C14 TaCo$_{2}$, -1% isotropic strain within the (0001) plane; EAM (force field); energy difference ΔE with respect to the unstrained lattice: 2.451 meV atom⁻¹; mean in-plane stress (negative in compression): -3.113 GPa
NaBiS2 (space group I41/amd), +1% uniaxial strain along [110]; GGA-PBEsol; energy difference ΔE with respect to the unstrained lattice: 0.494 meV atom⁻¹; applied uniaxial stress (σ > 0 for tension): 0.715 GPa
YHf2Al4 (space group I4/mmm), +0.8% biaxial strain in the (001) plane; MACE-MPA-0 (machine-learned potential); energy difference ΔE with respect to the unstrained lattice: 1.530 meV atom⁻¹; mean in-plane stress (negative in compression): 1.522 GPa
Hf2Ga3 (space group Cmcm), +1.5% uniaxial strain along [010], other dimensions held; PET-OMat-S (machine-learned potential); energy difference ΔE with respect to the unstrained lattice: 2.430 meV atom⁻¹; applied uniaxial stress (σ > 0 for tension): 2.711 GPa
Pd6NiAg (space group P4/mmm), -0.5% uniaxial strain along [001]; MACE-MPA-0 (machine-learned potential); energy difference ΔE with respect to the unstrained lattice: 0.082 meV atom⁻¹; applied uniaxial stress (σ > 0 for tension): -0.341 GPa
Sn$_{4}$S$_{6}$SeTe (space group R3m), under +1.8% shear between [11$\bar{2}$0] and [0001]; GGA-PBEsol; energy difference ΔE with respect to the unstrained lattice: 0.609 meV atom⁻¹; shearing stress: 0.441 GPa
Fe14CoCd (space group Cmmm), +2.4% biaxial strain in the (001) plane, other dimensions held; GGA-PBEsol (remark: doubtful); energy difference ΔE with respect to the unstrained lattice: 15.00 meV atom⁻¹
Mn-Co-Sn-Pb compound Mn$_{4}$Co$_{8}$SnPb$_{3}$ (space group Pm$\bar{3}$m), uniaxial strain ∥ [001]: +0.8%; MACE-MPA-0 (machine-learned potential); energy difference ΔE with respect to the unstrained lattice: 0.273 meV atom⁻¹; applied uniaxial stress (σ > 0 for tension): 0.762 GPa